DFT results

crystal & symmetry & case & experiment & method & G_H [GPa] & Hill-averaged Young's modulus [GPa] & second-order elastic constant C11 [GPa] & second-order elastic constant C12 [GPa] & second-order elastic constant C44 [GPa] \\
\hline
half-Heusler titanium nickel tin & - & - & shear modulus 67.5 GPa (half-Heusler, isotropic polycrystal, printed as c44, RUS), Young's modulus 171.6 GPa (half-Heusler, polycrystal, hot-pressed, RUS) & GGA-PBEsol & 73.82 & 187.9 & 243.7 & 85.05 & 70.36 \\
KF (potassium fluoride) & Fm-3m & pressure: 10 GPa & KF (Fm-3m) at ambient pressure: shear modulus 16 GPa, Young's modulus 41 GPa; KF (cubic, Fm-3m) at ambient pressure: C11 64.9 GPa (single crystal, 295 K), C12 15 GPa (single crystal, 298 K), C44 12.32 GPa (single crystal, 295 K) & GGA-PBE & 22.42 & 61.07 & 161.9 & 29.48 & 8.60 \\